First-principles data

compound, theory, reaction entropy at 298 K and 1 bar [J/(mol K)], zero-point contribution to the reaction enthalpy [kJ/mol]
gas-phase protolysis Nb((CH3)3CN)(N(CH3)2)3 + N2H4 → Nb((CH3)3CN)(N(CH3)2)2(NH2NH) + HN(CH3)2, ωB97X-D3(BJ), 9.9, 1.1